Computed values

Calculations on a P_Si center (site 4 of 5) in Si5GeSn4 in R3m (doped with 6.67% phosphorus) with GGA-PBEsol yield a lattice constant a of 4.179 Å, a lattice constant c of 50.96 Å, a mean distance from the doped site to its 4 nearest neighbours of 2.524 Å and a change in volume per atom of -0.294 %.
With PBE+D3(BJ), we obtain for a Se_I center (2-fold site) in a sheet of tellurium monoiodide (site fraction 1/16) a lattice constant a of 7.974 Å, a lattice constant b of 9.816 Å, a height between the outermost atoms of 5.034 Å, a mean distance from the doped site to its 2 nearest neighbours of 2.735 Å and a change in area per atom of -1.469 %.